Within optB88-vdW//r²SCAN+rVV10, the reaction [C4H9S]* + WCl5 → Cl* + [C4H9S]WCl4 at a full inhibitor layer of butanethiol (bound by BuSH → C4H9S* + ½ H2; 6.1 per nm²) on clean W(110) (1.48 nm² of surface per supercell) (remark: not checked against measurements) is found to have a final-state energy with products adsorbed, relative to reactants at infinite separation of 0.95 eV.
Within transition-state theory on rev-vdW-DF2//r²SCAN+rVV10, the reaction O-H* + MoO2Cl2 → O-MoO2Cl* + HCl at a full inhibitor layer of (dimethylamino)dimethyl(octyl)silane (bound by SiMe2(nOct)(NMe2) + H* → SiC10H23* + C2H7N; 2.7 per nm²), less one molecule per cell, on amorphous Al2O3 with 7.2 OH/nm² (1.11 nm² slab cell, gas phase at 10 Pa) (remark: not checked against measurements; from a constrained structure, not a true saddle; one patch of a glass that a learned potential made; the separated products may be too high; the slab has a lower form; the top may be a constrained point on the way into the layer; with estimated vibrations) is found to have a log10 of net reaction events per site per second at 250 °C, disregarding competing reactions of -1.1, a log10 of net reaction events per site per second at 400 °C, disregarding competing reactions of -1.4 and a log10 of net reaction events per site per second at 550 °C, disregarding competing reactions of -1.5.
MoO2Cl2 adsorbed on a full inhibitor layer of phenol (bound by phenol + OH* → C6H5O* + H2O; 4.1 per nm²), less one molecule per cell, on amorphous SiO2 with 4.1 OH/nm² (1.45 nm² of surface per supercell) was studied in transition-state theory on ωB97M-V//r²SCAN+rVV10 (remark: not checked against measurements; one patch of a glass that a learned potential made; the slab has a lower form; with estimated vibrations), where its log10[k_des,mol (s⁻¹)] at 250 °C equals 12.0 and its log10[k_des,mol (s⁻¹)] at 400 °C equals 13.0.
Within optB88-vdW//r²SCAN+rVV10, RuO4 adsorbed on hydroxyl-covered (-111) face of monoclinic-phase HfO2 with 2.3 singly coordinated and 2.3 bridging OH species per nm² (1.31 nm² of surface per supercell) (remark: not checked against measurements) is found to have an adsorption energy of the intact molecule, negative when bound of -1.23 eV.
The reaction C4H9S* + H2O → Et2S + OH* at a full inhibitor layer of diethyl sulfide (bound by Et2S → C4H9S* + ½ H2; 2.7 per nm²) on clean Cu(111) (1.48 nm² of surface per supercell) was studied in r²SCAN+rVV10, where its Bader charge of the reacting C atom at the transition state equals -0.36 e, its Bader charge of the reacting S atom at the transition state equals -0.07 e, its Bader charge of the reacting O atom at the transition state equals -1.18 e and its Bader charge of the reacting H atom at the transition state equals 0.51 e.
Within transition-state theory on optB88-vdW//r²SCAN+rVV10, the reaction MoO2Cl2 → MoO2Cl* + Cl* at a full inhibitor layer of benzoic acid (bound by PhCOOH → C7H5O2* + ½ H2; 2.0 per nm²), less one molecule per cell, on clean Mo(110) (1.54 nm² slab cell, gas phase at 10 Pa) (remark: not checked against measurements; with estimated vibrations) is found to have a lg(rf / s⁻¹) per site, reverse reaction excluded, T = 400 °C of 4.2.
Within transition-state theory on optB88-vdW//r²SCAN+rVV10 (no better than guessing on published processes), the initial uptake of tricarbonyl(2,3-dimethylbutadiene)ruthenium with no inhibitor on bare NiSi(010), in the setting Pnma, whose b is the shortest axis versus methylated amorphous SiO2 (a model of SiOCH), with 2.8 Si-CH3 and 1.4 OH per nm² (precursor partial pressure 10 Pa) (remark: r2SCAN+rVV10 missed its lab check on sticking probabilities; first steps on ideal surfaces, not a film's selectivity; one patch of a glass that a learned potential made; the slab has a lower form; the slab may have a lower form; this approach missed its lab check on selectivity; uptake on SiOCH may be too low) is found to have a log10 of the uptake rate ratio, NiSi(010) versus SiOCH, 150 °C of 10.5.
Within HSE06-D3(BJ)//r²SCAN+rVV10, the reaction O-H* + HfCp(NMe2)3 → O-Hf(NMe2)3* + CpH (HfCp(NMe2)3 = (cyclopentadienyl)tris(dimethylamido)hafnium) on hydroxylated hexagonal La2O3(0001) (10.0 OH/nm²) (1.20 nm² of surface per supercell) (remark: r2SCAN+rVV10 missed its lab check on barriers; a lower path may exist; other bonds change too; the slab has a lower form; the surface has many forms, and lower ones may exist) is found to have a ΔETS (vs. separated reactants) of -0.89 eV.
Bis(dimethylamino)dimethylsilane adsorbed on clean distorted cubic-phase TaN(100) (1.54 nm² of surface per supercell) was studied in transition-state theory on rev-vdW-DF2//r²SCAN+rVV10 (remark: not checked against measurements; a structure isn't fully relaxed; its electronic state is in doubt; the ideal slab's distortion is peculiar to this cell), where its Arrhenius activation energy Ea,des for desorption of the intact molecule, T = 250 °C equals 1.95 eV, its log10[k_des,mol (s⁻¹)] at 150 °C equals -1.1, its log10[k_des,mol (s⁻¹)] at 250 °C equals 3.3, its log10[k_des,mol (s⁻¹)] at 350 °C equals 6.3 and its log10[k_des,mol (s⁻¹)] at 450 °C equals 8.5.
The reaction [C11H19O2]* + Ru(tmm)(CO)3 → [C11H19O2]Ru(tmm)(CO)2* + CO (Ru(tmm)(CO)3 = tricarbonyl(trimethylenemethane)ruthenium) at a full inhibitor layer of 2,2,6,6-tetramethyl-3,5-heptanedione (enol) (bound by Hthd → C11H19O2* + ½ H2; 1.7 per nm²) on TiN (100), bare (1.78 nm² slab cell, gas phase at 10 Pa) was studied in transition-state theory on optB88-vdW//r²SCAN+rVV10 (remark: not checked against measurements; from a constrained structure, not a true saddle; the final products' energy is unknown; with estimated vibrations), where its log10 of net reaction events per site per second at 150 °C, disregarding competing reactions equals -48.6, its log10 of net reaction events per site per second at 250 °C, disregarding competing reactions equals -39.8 and its log10 of net reaction events per site per second at 350 °C, disregarding competing reactions equals -33.7.
The reaction O-H* + MoOCl4 → O-MoCl4(OH)* on rutile SnO2(110) with 4.7 nm⁻² terminal OH and 4.7 nm⁻² bridging OH (1.29 nm² slab cell, gas phase at 10 Pa) was studied in transition-state theory on rev-vdW-DF2//r²SCAN+rVV10 (remark: this method missed its lab check on sticking probabilities; a lower, reacted state exists; includes a surface proton's move; other bonds change too; sensitive to the slab's thickness; the product can fall back, so it assumes a further step that takes 1 s; the saddle may be that of another motion; with estimated vibrations), where its log10 of net reaction events per site per second at 150 °C, disregarding competing reactions equals -10.6, its log10 of net reaction events per site per second at 250 °C, disregarding competing reactions equals -11.2, its log10 of net reaction events per site per second at 350 °C, disregarding competing reactions equals -11.6 and its log10 of net reaction events per site per second at 450 °C, disregarding competing reactions equals -11.9.
The reaction C6H5S* + H2O → PhSH + OH* at a full inhibitor layer of benzenethiol (bound by PhSH → C6H5S* + ½ H2; 1.9 per nm²) on bare Ru(0001) (1.57 nm² cell) was studied in rev-vdW-DF2//r²SCAN+rVV10 (remark: r2SCAN+rVV10 missed its lab check on layers' densities and losses), where its transition-state energy relative to the adsorbed state equals 1.04 eV, its ΔETS (vs. separated reactants) equals 0.71 eV, its final-state energy with products adsorbed, relative to reactants at infinite separation equals 0.70 eV, its ΔE_rxn (separated reactants → separated products) equals 3.53 eV, its energy of the separated products relative to the separated reactants, with surface annealing equals 3.42 eV and its reaction energy for desorption of the gaseous product equals 2.83 eV.
Within r²SCAN+rVV10, bis(ethylcyclopentadienyl)ruthenium adsorbed on a full inhibitor layer of butanethiol (bound by BuSH + OH* → C4H9S* + H2O; 5.5 per nm²), less one molecule per cell, on hydroxylated (0001) surface of wurtzite ZnO with 5.6 bridging OH groups per nm² (1.44 nm² of surface per supercell) (remark: not checked against measurements; the polar slab has an unscreened field) is found to have an adsorption energy of the intact molecule, negative when bound of -0.59 eV.
Within r²SCAN+rVV10, MoO2Cl2 adsorbed on a full inhibitor layer of aniline (bound by aniline → C6H6N* + ½ H2; 3.0 per nm²), less one molecule per cell, on bare Rh(111) (0.99 nm² cell) (remark: not checked against measurements; r2SCAN+rVV10's magnetism here may be an artefact) is found to have an adsorption energy of the intact molecule, negative when bound of -2.77 eV.
Within transition-state theory on rev-vdW-DF2//r²SCAN+rVV10, the reaction HfCl4 → HfCl3* + Cl* at a full inhibitor layer of 3-hexyne (bound by hexyne → C6H9* + ½ H2; 3.4 per nm²), less one molecule per cell, on clean Co(0001) (1.47 nm² slab cell, gas phase at 10 Pa) (remark: not checked against measurements; from a constrained structure, not a true saddle; the top may be a constrained point on the way into the layer; with estimated vibrations) is found to have an Arrhenius activation energy at 250 °C, relative to the adsorbed state of 0.20 eV, a lg(k/s⁻¹) for the reaction starting from the adsorbed state, 250 °C of 10.5, a common logarithm of the rate coefficient for the reverse process (per second) at 250 °C of 9.8 and a lg(rf / s⁻¹) per site, reverse reaction excluded, T = 250 °C of 2.4.
Within optB88-vdW//r²SCAN+rVV10, the reaction O-[C4H12NSi]* + Hf(NMe2)4 → O-Hf(NMe2)3* + [C4H12NSi]NMe2 (Hf(NMe2)4 = tetrakis(dimethylamido)hafnium) at a full inhibitor layer of bis(dimethylamino)dimethylsilane (bound by SiMe2(NMe2)2 + H* → SiC4H12N* + C2H7N; 2.0 per nm²), less one molecule per cell, on model native oxide of Mo: a-MoO3, 4.1 OH nm⁻² (1.46 nm² of surface per supercell) (remark: not checked against measurements; may be too low, as electrons probably enter the slab's coarsely sampled conduction band; one patch of a glass that a learned potential made) is found to have a final-state energy with products adsorbed, relative to reactants at infinite separation of -1.35 eV.
Within transition-state theory on optB88-vdW//r²SCAN+rVV10, the reaction MoCl5 → MoCl4* + Cl* at a full inhibitor layer of aniline (bound by aniline → C6H6N* + H*; 3.6 per nm²) on clean CoSi2(111) terminated by a Si-Co-Si trilayer (1.10 nm² slab cell, gas phase at 10 Pa) (remark: not checked against measurements; an unconfirmed saddle; the adsorbed precursor is ionized, so this holds only at about one per cell; the product can fall back, so it assumes a further step that takes 1 s; with estimated vibrations) is found to have a log10 of net reaction events per site per second at 250 °C, disregarding competing reactions of 0.5, a log10 of net reaction events per site per second at 400 °C, disregarding competing reactions of -2.8 and a log10 of net reaction events per site per second at 550 °C, disregarding competing reactions of -4.9.
Within r²SCAN+rVV10, the reaction Ru(tmm)(CO)3 → Ru(tmm)(CO)2* + CO* (Ru(tmm)(CO)3 = tricarbonyl(trimethylenemethane)ruthenium) at a full inhibitor layer of 3-hexyne (bound by hexyne → C6H9* + ½ H2; 3.0 per nm²) on bare Pt(111) (1.67 nm² cell) (remark: a surface atom is drawn up, over an unknown barrier; an unconfirmed saddle; the inhibitors move aside, over an unknown barrier) is found to have a Bader charge of the reacting Ru atom at the transition state of 0.77 e and a Bader charge of the reacting C atom at the transition state of 1.04 e.
Within transition-state theory on r²SCAN+rVV10, tetrakis(dimethylamido)hafnium adsorbed on GaN(0001) with 0.75 ML OH + 0.25 ML H2O on the surface Ga atoms (1.05 nm² of surface per supercell) (remark: not checked against measurements; a lower, reacted state exists; the polar slab has an unscreened field; the slab has a lower form) is found to have an Arrhenius activation energy Ea,des for desorption of the intact molecule, T = 250 °C of 1.02 eV, a log10(A_des / s⁻¹) for molecular desorption at 250 °C of 22.8, a log10[k_des,mol (s⁻¹)] at 150 °C of 10.6 and a log10[k_des,mol (s⁻¹)] at 250 °C of 13.0.
The reaction Si-H* + HfCp(NMe2)3 → Si-Hf(C5H5)(NMe2)2* + HNMe2 (HfCp(NMe2)3 = (cyclopentadienyl)tris(dimethylamido)hafnium) on Si(110) at 1 ML H coverage (one H on every top-layer Si) (1.25 nm² slab cell, gas phase at 10 Pa) was studied in transition-state theory on rev-vdW-DF2//r²SCAN+rVV10 (remark: this method missed its lab check on sticking probabilities; a higher saddle may lie on the way), where its Arrhenius activation energy at 250 °C, relative to the adsorbed state equals 0.65 eV, its lg(k/s⁻¹) for the reaction starting from the adsorbed state, 250 °C equals 6.2 and its log10 of the probability of reaction per gas-surface collision at 250 °C equals -8.2.
The reaction Ru(C5H5)(CO)2* + H2 → RuH(CO)2* + CpH on amorphous Ta2O5, 4.7 OH per nm², after the RuCpEt(CO)2 reaction O-H* + RuCpEt(CO)2 → O-Ru(C5H5)(CO)2* + C2H6 (1.27 nm² slab cell, gas phase at 10 Pa) was studied in transition-state theory on r²SCAN+rVV10 (remark: not checked against measurements; a higher saddle may lie on the way; one patch of a glass that a learned potential made; other bonds change too; the slab has a lower form), where its log10 of net reaction events per site per second at 150 °C, disregarding competing reactions equals -13.2, its log10 of net reaction events per site per second at 250 °C, disregarding competing reactions equals -10.2, its log10 of net reaction events per site per second at 350 °C, disregarding competing reactions equals -8.2 and its log10 of net reaction events per site per second at 450 °C, disregarding competing reactions equals -6.8.
The reaction [C2H4S2]H* + Hf(NMe2)4 → [C2H4S2]Hf(NMe2)3* + HNMe2 (Hf(NMe2)4 = tetrakis(dimethylamido)hafnium) at a full inhibitor layer of 1,2-ethanedithiol (bound by ethanedithiol + NH2* → C2H5S2* + NH3; 3.4 per nm²) on amorphous Si3N4 with 4.3 NH2 and 4.3 NH per nm² (1.16 nm² cell) was studied in r²SCAN+rVV10 (remark: one patch of a glass that a learned potential made; the reference layer relaxed to a lower form; the slab has a lower form), where its reacting H-N distance at the transition state equals 1.61 Å, its reacting Hf-S distance at the transition state equals 3.21 Å, its reacting S-H distance at the transition state equals 1.47 Å and its reacting Hf-N distance at the transition state equals 2.11 Å.